| formula | symmetry | case | method | remark | result | observed |
|---|---|---|---|---|---|---|
| rhombohedral lutetium cobalt nickel oxide (LuCoNiO4) | R3m, #160 | - | PET-OMat-S (machine-learned potential) | - | elastic constant C44 63.12 GPa | - |
| rhombohedral CdBeSSe | R3m, #160 | - | PET-OMat-S (machine-learned potential) | - | elastic constant C44 27.45 GPa | - |
| trigonal indium gallium phosphide (InGaP2) | P3m1, #156 | - | MACE-MPA-0 (machine-learned potential) | - | elastic constant C44 28.80 GPa; Poisson's ratio (Hill average) 0.299; Vickers hardness (empirical estimate) 4.787 GPa; longitudinal speed of sound in a polycrystal 5.072 km/s; transverse speed of sound in a polycrystal 2.718 km/s; elastic Debye temperature 314.0 K | - |
| NaPF6 | R-3 | - | SevenNet-0 (machine-learned potential) | - | elastic constant C44 14.03 GPa; Poisson's ratio (Hill average) 0.268; longitudinal speed of sound in a polycrystal 3.321 km/s; transverse speed of sound in a polycrystal 1.870 km/s; elastic Debye temperature 258.9 K | - |
| rhombohedral Al2NP | R3m, #160 | - | PBE+D3 | doubtful: the k-mesh, or the interpolation on it, may be too coarse | elastic constant C44 54.40 GPa | - |
| tetragonal PtAg2Cu3 intermetallic | P4mm, #99 | - | PET-OMat-S (machine-learned potential) | - | elastic constant C44 64.85 GPa | - |
| Ga5P2As2Sb | R3m | - | PET-OMAD-S (machine-learned potential) | - | elastic constant C44 32.18 GPa | - |
| tetragonal hafnium germanate | I-4m2, #119 | - | PET-OMat-S (machine-learned potential) | - | elastic constant C44 46.64 GPa; Poisson's ratio (Hill average) 0.350; longitudinal speed of sound in a polycrystal 6.020 km/s; transverse speed of sound in a polycrystal 2.889 km/s; elastic Debye temperature 415.4 K | - |
| rhombohedral Hg5S3Te2 | R3m, #160 | - | PET-OMat-S (machine-learned potential) | - | elastic constant C44 12.27 GPa; Poisson's ratio (Hill average) 0.346; longitudinal speed of sound in a polycrystal 2.830 km/s; transverse speed of sound in a polycrystal 1.374 km/s; elastic Debye temperature 146.5 K | - |
| tetragonal magnesium zinc oxide (MgZn4O5) | I-4m2, #119 | - | rigid-ion Morse (force field) | - | elastic constant C44 66.08 GPa | - |
| tetragonal NaLaAsI | P4/mmm, #123 | - | PBE+D3 | doubtful | elastic constant C44 14.75 GPa; Poisson's ratio (Hill average) 0.263; longitudinal speed of sound in a polycrystal 3.939 km/s; transverse speed of sound in a polycrystal 2.233 km/s; elastic Debye temperature 236.5 K | - |
| rhombohedral Mg2LaPt9 intermetallic | R-3m, #166 | - | PET-OMat-S (machine-learned potential) | - | elastic constant C44 12.08 GPa; Poisson's ratio (Hill average) 0.412 | - |
| A-type yttrium oxide | - | - | MACE-MPA-0 (machine-learned potential) | - | elastic constant C44 80.42 GPa | - |
| cubic NaO3F | P2_13, #198 | - | PBEsol | - | elastic constant C44 14.39 GPa; Poisson's ratio (Hill average) 0.335; longitudinal speed of sound in a polycrystal 4.098 km/s; transverse speed of sound in a polycrystal 2.043 km/s; elastic Debye temperature 298.3 K | - |
| tetragonal barium aluminum tantalate | P4/mmm, #123 | - | PET-OMat-S (machine-learned potential) | - | elastic constant C44 120.0 GPa; Poisson's ratio (Hill average) 0.230; longitudinal speed of sound in a polycrystal 6.290 km/s; transverse speed of sound in a polycrystal 3.725 km/s; elastic Debye temperature 519.3 K | - |
| trigonal In3GaN3As | P3m1, #156 | - | PET-OMAD-S (machine-learned potential) | doubtful: the cell is unstable against strain in DFT | elastic constant C44 31.95 GPa; Poisson's ratio (Hill average) 0.362; Vickers hardness (empirical estimate) 4.641 GPa; longitudinal speed of sound in a polycrystal 4.671 km/s; transverse speed of sound in a polycrystal 2.174 km/s; elastic Debye temperature 283.7 K | - |
| Ga3PAsSb | P3m1 | - | PBEsol | doubtful | elastic constant C44 34.06 GPa; Poisson's ratio (Hill average) 0.262; Vickers hardness (empirical estimate) 5.559 GPa; longitudinal speed of sound in a polycrystal 4.733 km/s; transverse speed of sound in a polycrystal 2.687 km/s; elastic Debye temperature 309.6 K | - |
| RbZn4As3 | P4/mmm | - | optB88-vdW | - | elastic constant C44 15.26 GPa; Poisson's ratio (Hill average) 0.264; longitudinal speed of sound in a polycrystal 3.332 km/s; transverse speed of sound in a polycrystal 1.886 km/s; elastic Debye temperature 218.8 K | - |
| Zn3Hg3S3TeSe2 | P31m | - | PET-OMAD-S (machine-learned potential) | - | elastic constant C44 16.08 GPa; Poisson's ratio (Hill average) 0.349; longitudinal speed of sound in a polycrystal 3.541 km/s; transverse speed of sound in a polycrystal 1.703 km/s; elastic Debye temperature 195.9 K | - |
| cubic potassium | Im-3m, #229 | - | PBE | - | elastic constant C44 2.69 GPa; Poisson's ratio (Hill average) 0.347; longitudinal speed of sound in a polycrystal 2.446 km/s; transverse speed of sound in a polycrystal 1.183 km/s; elastic Debye temperature 94.47 K | C44 = 1.9 GPa (cubic, single crystal, 298 K, adiabatic), Poisson's ratio = 0.35 (bcc, polycrystal, derived from measured elastic moduli), longitudinal speed of sound = 2.6 km/s (bcc, 293 K), transverse speed of sound = 1230 m/s (bcc), Debye temperature = 91 K (calorimetric, limit T to 0 K) |
| rhombohedral Hg2Cd5S6Te | R3m, #160 | - | PBE+D3 | - | elastic constant C44 11.31 GPa; Poisson's ratio (Hill average) 0.381; longitudinal speed of sound in a polycrystal 3.567 km/s; transverse speed of sound in a polycrystal 1.563 km/s; elastic Debye temperature 175.2 K | - |
| In3GaS4 | P3m1 | on the lattice of In3GaSe4 | PET-OMat-S+D3(BJ) (machine-learned potential) | - | elastic constant C44 5.90 GPa; Poisson's ratio (Hill average) 0.096 | - |
| trigonal MgCd2SeTe2 | P3m1, #156 | - | PET-MAD-S 1.6 (machine-learned potential) | - | elastic constant C44 11.66 GPa; Poisson's ratio (Hill average) 0.349; longitudinal speed of sound in a polycrystal 3.392 km/s; transverse speed of sound in a polycrystal 1.634 km/s; elastic Debye temperature 171.5 K | - |
| tetragonal In3PAs2 | I-4m2, #119 | - | PBE | - | elastic constant C44 35.28 GPa; Poisson's ratio (Hill average) 0.279; Vickers hardness (empirical estimate) 4.042 GPa; longitudinal speed of sound in a polycrystal 4.143 km/s; transverse speed of sound in a polycrystal 2.293 km/s; elastic Debye temperature 248.8 K | - |